{"formula": "Ba3HfTi2O9", "sg": "P4/mmm", "xc": "PBEsol", "remark": "doubtful", "directionally averaged hole effective mass (harmonic mean) [m0]": 1.239}